Calculations on a surface O atom (bonded to 5 La; 3.3 Å below the adsorbate-free surface's top heavy atom) beside the adsorbed product of the step O-H* + AlMe3 → O-AlMe2* + CH4 on hydroxylated h-La$_{2}$O$_{3}$(0001) with 10.0 OH nm⁻² (coverage 0.83 × 10¹⁴ cm⁻²) with r2SCAN on r2SCAN+rVV10 geometries (remark: one of several forms of this termination; the surface is metastable, as it has a lower form; the product may have lower forms; a little less sure, as it converged slowly) yield a Bader charge of O (with the core hole, counting its charge) of -0.85 e.